First-principles data

| formula | symmetry | system | functional | remark | result |
|---|---|---|---|---|---|
| GaN (gallium nitride) | - | N-site As paired with N-site P (AsN–PN), charge 0, atom: As with 4 Ga at 2.24 to 2.27 Å, part of the defect | PBEsol ΔSCF on r²SCAN geometries | such values missed their lab check | core-level As 3d binding-energy shift (relative to As on Ga's site at charge +2) -4.72 eV |
| Rh (rhodium) | - | vacancy-mediated Si diffusion on the Rh sublattice, path: the lowest for long-range travel | RPBE | the same calculation in PBEsol missed its lab check | lowest principal value of the saddle's elastic dipole less the ground state's orientation average (positive if it expands the crystal) 0.0 eV; middle principal value of the saddle's elastic dipole less the ground state's orientation average (positive if it expands the crystal) 2.9 eV; highest principal value of the saddle's elastic dipole less the ground state's orientation average (positive if it expands the crystal) 9.9 eV |
| amorphous phase of In-Ga-Zn-O with 1:1:4 cation stoichiometry | - | H atom (neighbours Zn at 1.67 Å (which has 3 O), Zn at 1.70 Å (4 O); nearest O at 2.57 and 2.63 Å) at interstitial H (charge 0; as H on metal; nearest metals Zn at 1.7 Å, Zn at 1.7 Å, Zn at 3.3 Å, Ga at 3.4 Å and In at 3.5 Å) | HSE06 on r²SCAN geometries | a learned potential made the glass; the structure isn't a minimum in HSE06; this form is never the stable one in HSE06 | isotropic ¹H hyperfine coupling 597 MHz; principal ¹H hyperfine value (smallest in size) 595 MHz; principal ¹H hyperfine value (middle in size) 596 MHz; principal ¹H hyperfine value (largest in size) 599 MHz |
| SO₂⁺ formation from gas-phase SO₂Cl (e⁻ + SO₂Cl → SO₂⁺ + Cl + 2e⁻) | - | - | r²SCAN-D4//ωB97X-D3(BJ) | not checked against measurements | thermochemical threshold energy at 0 K 12.90 eV |
| wurtzite GaN with Yb on 25% of the cation sites | - | stress-free, one quasi-random Ga36Yb12N48 cell | DFT (PBEsol) | not checked against measurements | lattice constant a 3.324 Å; lattice constant c 5.252 Å |
| Cu(100) + 8.9 F nm⁻² (terrace) | - | etch step *CuF + *F → CuF2(g) (the Cu is an adatom, and takes F from the terrace), 1.01 nm² slab cell | r²SCAN+rVV10 | not checked against measurements; the saddle may be that of another motion | activation barrier 0.02 eV; reverse barrier (from the adsorbed products) 0.61 eV |
| P21/c monoclinic phase of HfO₂ with B dopants at 12.5% of cation sites and charge-neutralizing O vacancies at 3.12% of sites | - | 0 GPa, Hf₂₈B₄O₆₂ quasirandom supercell, single configuration | r²SCAN+rVV10 | not checked against measurements | calculated band gap (counting any defect levels) 4.44 eV |
| (100) AgCl | - | reaction Ag* + NH3(g) → Ag(NH3)* at a top Ag atom (originally bonded to 4 Cl), 1.81 nm² slab cell | ωB97M-V//r²SCAN+rVV10 | not checked against measurements; the whole slab distorted, so it may not be the real surface | reaction energy of the ligand's uptake -0.71 eV |
| Ge(100)-(2×1), with one OH and one H on each dimer, and every OH on the same side of the row | - | reaction O-H* + AlCl3 → O-AlCl2* + HCl (first ligand exchange), 1.28 nm² cell | HSE06-D3(BJ)//r²SCAN+rVV10 | not checked against measurements | adsorption energy before reaction (negative if bound) -2.43 eV; reaction energy (from the separated reactants to the separated products) -1.29 eV; reaction energy (from the separated reactants to the adsorbed products, before desorption) -1.54 eV; desorption energy of the gaseous product 0.25 eV |
| the gas-phase dissociation InFI2 → InI2 + F | - | - | B2GP-PLYP-D3(BJ)//ωB97X-D3(BJ) | not checked against measurements | bond dissociation energy at 0 K 4.36 eV |
| Si₂ON₂ (disilicon dinitride oxide) | Cmc2₁ | B interstitial defect (Bᵢ) | DFT (r2SCAN) | - | distance from the B atom to its nearest neighbour, O (charge -3) 1.47 Å |
| BN (boron nitride) | F4̄3m | N-site O (ON), charge 0, spin 1/2, about Td symmetry, nucleus: B with 3 N at 1.53 Å and 1 O at 1.65 Å, with the most spin, mean of 4 alike | hybrid DFT (HSE06) | this charge is never the stable one; may not be the lowest state of this charge; not fully relaxed; the cell is far too small for this state; in a test radical the isotropic part was over 25% off the all-electron value | principal ¹¹B hyperfine value (smallest in size) 0.85 MHz; principal ¹¹B hyperfine value (middle in size) 0.85 MHz; principal ¹¹B hyperfine value (largest in size) 9.09 MHz; core-polarization part of the isotropic ¹¹B hyperfine coupling -4.25 MHz |
| Zn substituting for Ni at the Σ5 (310)[001] symmetric tilt grain boundary in CsCl-type NiAl | - | 1.29 solute atoms per nm² | DFT (PBEsol) | not checked against measurements | segregation energy from the same sort of site in bulk NiAl (negative if bound) (most stable site) -0.63 eV |
| loss of one Cl atom from adsorbed Al(CH₃)₂Cl to the Mo(110) surface, leaving Al(CH₃)₂* and Cl* | - | - | harmonic transition-state theory on optB88-vdW//rev-vdW-DF2 | the same calculation in rev-vdW-DF2 missed its lab check on barriers; it probably has a faster way to split | log10 of the forward rate constant in s⁻¹ (200 °C) 12.6; log10 of the forward rate constant in s⁻¹ (300 °C) 12.7; log10 of the forward rate constant in s⁻¹ (400 °C) 12.7; log10 of the backward rate constant in s⁻¹ (300 °C, per site at unit coverages) 8.4; log10 of the reaction probability per collision from the gas (300 °C) 0.0 |
| gas-phase DEA reaction SiH₂FI + e⁻ → SiH₂F + I⁻ | - | - | B2GP-PLYP-D3(BJ)//ωB97X-D3(BJ) | not checked against measurements | thermochemical threshold energy at 0 K 0.34 eV |
| bare tungsten(110) | - | reaction Mo(NtBu)2(NMe2)2 → Mo(NtBu)2(NMe2)* + NMe2* (Mo(NtBu)2(NMe2)2 = bis(tert-butylimido)bis(dimethylamido)molybdenum) at a full inhibitor layer of bis(dimethylamino)dimethylsilane (bound by SiMe2(NMe2)2 → SiC4H12N* + C2H6N*; 1.3 per nm²), in-plane cell area 1.48 nm² | r²SCAN+rVV10 | not checked against measurements; a product has no bond to the surface, and might desorb; the inhibitors move aside, over an unknown barrier | reaction energy (from the separated reactants to the adsorbed products) 0.14 eV |